Simulation summary

Crystal, Symmetry, Case, Method, Remark, Result, observed
CdSbBiS, P4/nmm, pressurized to 3 GPa, DFT (r2SCAN), -, density of electronic states g(E) within roughly 0.2 eV on either side of the Fermi level 0.131 states/eV per atom, -
NbPF, Cmmm, -2.4% strain applied along the [010] axis, vdW-DF, -, density of electronic states g(E) within roughly 0.2 eV on either side of the Fermi level 0.465 states/eV per atom, -
NbNiGe2Si2, C2, -, DFT (r2SCAN), -, density of electronic states g(E) within roughly 0.2 eV on either side of the Fermi level 0.560 states/eV per atom, -
Pt2Pd2GeSi3, Pm, -, rev-vdW-DF2, -, density of electronic states g(E) within roughly 0.2 eV on either side of the Fermi level 0.267 states/eV per atom, -
Ni3Ag3In2, Pm, -, revPBE, -, density of electronic states g(E) within roughly 0.2 eV on either side of the Fermi level 0.519 states/eV per atom, -
TaRu2Ag, Fm-3m, pressurized to 10 GPa, DFT (PBE), -, density of electronic states g(E) within roughly 0.2 eV on either side of the Fermi level 1.309 states/eV per atom; average Fermi velocity 3.008 10⁵ m/s, -
ZrSnSe4, Cmmm, -, WC, -, density of electronic states g(E) within roughly 0.2 eV on either side of the Fermi level 0.201 states/eV per atom, -
TiVSi2, Immm, +3% strain applied along the [001] axis, DFT (r2SCAN), -, density of electronic states g(E) within roughly 0.2 eV on either side of the Fermi level 0.568 states/eV per atom; average Fermi velocity 4.521 10⁵ m/s, -
TaWS4, -, "2D sheet, uniaxial ΔL/L_0 = +0.75% along the in-plane direction orthogonal to a shortest lattice vector", DFT (PBEsol), -, density of electronic states g(E) within roughly 0.2 eV on either side of the Fermi level 0.408 states/eV per atom; strain energy 0.537 meV per atom; uniaxial membrane stress (negative in compression) 0.946 N/m, -
Si7C, P-43m, -, DFT-LDA, doubtful, density of electronic states g(E) within roughly 0.2 eV on either side of the Fermi level 0.054 states/eV per atom, -
TaGe, P63/mmc, "at 4 GPa, started as NiAs type", DFT (r2SCAN), -, density of electronic states g(E) within roughly 0.2 eV on either side of the Fermi level 0.416 states/eV per atom; average Fermi velocity 6.283 10⁵ m/s, -
VTaSe4, Cmmm, -, DFT (PBE), -, density of electronic states g(E) within roughly 0.2 eV on either side of the Fermi level 0.692 states/eV per atom; DOS spin polarization near E_F 74.03 %; maximum site-projected spin moment 1.594 μB, -
AlHfGeN, P-6m2, pressurized to 1.5 GPa, DFT (PBE), -, density of electronic states g(E) within roughly 0.2 eV on either side of the Fermi level 0.212 states/eV per atom, -
Co2PtNi2, R-3m, -, DFT (PBEsol), -, density of electronic states g(E) within roughly 0.2 eV on either side of the Fermi level 1.227 states/eV per atom; DOS spin polarization near E_F -73.68 %; maximum site-projected spin moment 1.774 μB, -
SrTiO2, R3m, cell parameters taken from SrZrO2, vdW-DF-C09, -, density of electronic states g(E) within roughly 0.2 eV on either side of the Fermi level 0.673 states/eV per atom; average Fermi velocity 1.789 10⁵ m/s, -
Zr2MoN3, P-3m1, -1.6% strain applied along the [0001] axis, DFT (PBEsol), -, "density of electronic states g(E) within roughly 0.2 eV on either side of the Fermi level 0.516 states/eV per atom; strain energy 2.181 meV per atom; uniaxial stress (+ tensile, − compressive) -3.963 GPa", -
CaZn2Pb2, P4/nmm, cell parameters taken from CaZn2Ge2, DFT (PBEsol), -, density of electronic states g(E) within roughly 0.2 eV on either side of the Fermi level 0.185 states/eV per atom, -
PtTe, -, 2D sheet, DFT (PBEsol), -, density of electronic states g(E) within roughly 0.2 eV on either side of the Fermi level 0.576 states/eV per atom, -
RuNiCu3, I4mm, "(110) in-plane biaxial strain of -2.4%, no out-of-plane cell relaxation", DFT (r2SCAN), -, density of electronic states g(E) within roughly 0.2 eV on either side of the Fermi level 0.890 states/eV per atom; strain energy 20.10 meV per atom; ⟨σ_∥⟩ (tension positive) -11.74 GPa, -
ZnNSe3, C2/m, -, PBE+D3(BJ), -, density of electronic states g(E) within roughly 0.2 eV on either side of the Fermi level 0.242 states/eV per atom, -
MgHgS2, P4/mmm, -, DFT (PBE), -, density of electronic states g(E) within roughly 0.2 eV on either side of the Fermi level 0.203 states/eV per atom; average Fermi velocity 5.368 10⁵ m/s, -
Sn, Fm-3m, -, DFT (PBEsol), -, density of electronic states g(E) within roughly 0.2 eV on either side of the Fermi level 0.528 states/eV per atom; average Fermi velocity 15.11 10⁵ m/s, -
Sr2FeCuO6, Fm-3m, +1.2% strain applied along the [111] axis, DFT (PBEsol), -, density of electronic states g(E) within roughly 0.2 eV on either side of the Fermi level 0.435 states/eV per atom; DOS spin polarization near E_F -37.11 %; maximum site-projected spin moment 2.311 μB; strain energy 0.970 meV per atom, -
La2Au2MgSn, P3m1, -, DFT (PBE), -, density of electronic states g(E) within roughly 0.2 eV on either side of the Fermi level 0.761 states/eV per atom; G_VRH 15.19 GPa; Young's modulus (Voigt–Reuss–Hill average) 41.71 GPa; single-crystal elastic constant C11 88.67 GPa; single-crystal elastic constant C12 68.27 GPa; single-crystal elastic constant C13 40.68 GPa, -
InAuO, Cmme, -, DFT (PBE), doubtful, density of electronic states g(E) within roughly 0.2 eV on either side of the Fermi level 0.088 states/eV per atom, -
nickel monoxide (NiO), Fm-3m, -, DFT (PBE), not the ground state, density of electronic states g(E) within roughly 0.2 eV on either side of the Fermi level 0.558 states/eV per atom; average Fermi velocity 2.909 10⁵ m/s; DOS spin polarization near E_F 8.86 %; maximum site-projected spin moment 1.446 μB, "ordered moment = 1.81 μB (single crystal, for Ni, spin moment gS, neutron diffraction)"
gallium(II) telluride (GaTe), F-43m, -, DFT-LDA, -, density of electronic states g(E) within roughly 0.2 eV on either side of the Fermi level 0.908 states/eV per atom; average Fermi velocity 4.320 10⁵ m/s; ΔE relative to P-6m2 342.1 meV per atom, -
MnFeCoPt, Amm2, -, DFT (PBEsol), -, density of electronic states g(E) within roughly 0.2 eV on either side of the Fermi level 0.815 states/eV per atom; DOS spin polarization near E_F -54.24 %; maximum site-projected spin moment 3.505 μB, -
B2 LaMg, Pm-3m, -, DFT (PBE), -, density of electronic states g(E) within roughly 0.2 eV on either side of the Fermi level 1.014 states/eV per atom; average Fermi velocity 3.734 10⁵ m/s, -
NbZr2O6, Immm, (001) in-plane biaxial strain of -1.6%, LAK, -, density of electronic states g(E) within roughly 0.2 eV on either side of the Fermi level 0.658 states/eV per atom; strain energy 7.700 meV per atom; ⟨σ_∥⟩ (tension positive) -6.735 GPa, -
NaPb3, P4/mmm, "-2.25% biaxial strain in the (110) plane, other dimensions held", DFT (r2SCAN), doubtful, density of electronic states g(E) within roughly 0.2 eV on either side of the Fermi level 0.461 states/eV per atom; average Fermi velocity 6.250 10⁵ m/s; strain energy 8.289 meV per atom, -
Zr4CN3, Pm-3m, "(001) in-plane biaxial strain of +2.4%, no out-of-plane cell relaxation", DFT (PBEsol), -, density of electronic states g(E) within roughly 0.2 eV on either side of the Fermi level 0.303 states/eV per atom; strain energy 27.01 meV per atom; ⟨σ_∥⟩ (tension positive) 14.02 GPa, -